DFT results

1. BiSbS3 (R3m): PBE+D3(BJ) crystallographic density Dx 5.769 g/cm3, average distance from each atom to its closest neighbor 2.737 Å, a-axis lattice constant 3.949 Å, lattice parameter c 27.30 Å, mean distance between the S site and its first-shell neighbors 2.810 Å
2. α-rhombohedral B, shear strain of +2.4% between the [1-100] and [0001] directions: WC hole effective mass (harmonic mean over directions) 0.281 m_e [experiment: unstrained B (β-rhombohedral, R-3m): hole mass 1.8 m_e]
3. SnSi2O6 (C2), ε_biax = -2.4% in the (100) plane: revPBE+D3(BJ) hole effective mass (harmonic mean over directions) 2.519 m_e, energy difference ΔE with respect to the unstrained lattice 3.295 meV per atom, average in-plane stress (tensile positive) -1.797 GPa
4. VTi3O8 (C222), -3% uniaxial strain parallel to [100]: r²SCAN mean atomic volume 11 Å3/atom
5. AuB3P3 (Pm): DFT-LDA electronic density of states near the Fermi level (within about 0.2 eV) 0.149 states/eV per atom
6. cubic perovskite TiSrO3: GGA-PBE ΔHf -3.1 eV per atom [experiment: formation enthalpy -1672.4 kJ/mol (298 K)]
7. MoVSe4, 2D form: vdW-DF-cx WF 5.5 eV
8. pyrite-type ZnSe2 (Pa-3): GGA-PBEsol incompressibility 70 GPa
9. AlNi6Cu (P4/mmm): GGA-PBE net spin moment 0.3 μB/atom
10. Ga2InAsSb2 (I-4m2): PET-MAD-S 1.6 (machine-learned potential) lowest Γ-point phonon frequency excluding acoustic modes (imaginary reported as negative) 46.68 cm^-1
11. ZrHfO4 (P2_1/m): WC (remark: doubtful: the differences between the cells may be largely numerical noise or rounding) conduction-band effective mass 0.84 m_e
12. GaSb-I, +2% uniaxial strain parallel to [001]: MACE-MPA-0 (machine-learned potential) mean atomic volume 30 Å3/atom
13. PdHfSi2 (Pmma): SevenNet-l3i5 (machine-learned potential) lowest Γ-point phonon frequency excluding acoustic modes (imaginary reported as negative) 59.49 cm^-1
14. spinel Y2CdS4 (Fd-3m), -3% biaxial strain in the (001) plane: GGA-PBEsol (remark: without LO-TO splitting) ω_max(Γ) 342 cm^-1
15. ZnCdO2 (P-4m2), ε_biax = -2.4% in the (001) plane: GGA-PBEsol a-axis lattice constant 3.285 Å, lattice parameter c 5.083 Å, crystallographic density Dx 6.351 g/cm3, average distance from each atom to its closest neighbor 2.029 Å, shortest O nearest-neighbour distance 1.977 Å, maximum distance from O to its first-shell neighbors 2.186 Å
16. GaSbSTe2 (R3m): PBE+D3(BJ) ΔHf -0.2 eV per atom
17. CdMn2GeO5 (P4/nmm): PBE+U ΔHf -1.9 eV per atom
18. SnSi4C5 (P3m1), -2% uniaxial strain parallel to [1-100]: PET-MAD-S 1.6 (machine-learned potential) mean atomic volume 11 Å3/atom
19. SnGeSi8 (R3m): GFN1-xTB (tight binding) elastic modulus C44 32.52 GPa, ν (Hill average) 0.293, estimated Vickers hardness (empirical correlation) 5.665 GPa, longitudinal sound speed in the polycrystalline material 6.535 km/s, speed of sound (shear waves, polycrystal) 3.537 km/s, Debye temperature from elastic constants 413.0 K
20. CdCuZnTe3 (Imm2), -0.5% uniaxial strain along [010]: PET-MAD-S 1.6 (machine-learned potential) energy difference ΔE with respect to the unstrained lattice 0.090 meV per atom, uniaxial stress σ (positive in tension) -0.195 GPa
21. Ge3Hf3N8 (Pm): optB88-vdW calculated minimum direct band gap 1.062 eV
22. MoWS2Se2, 2D form, strained +0.75% along both in-plane axes: HSE06@PBE ionization potential (IP) 5.6 eV
23. Nb2TiN3 (Immm), -1% uniaxial strain parallel to [001]: GGA-PBE mean atomic volume 10 Å3/atom
24. BVC2 (P6_3mc): PET-OMat-S (machine-learned potential) (remark: without LO-TO splitting) ω_max(Γ) 746 cm^-1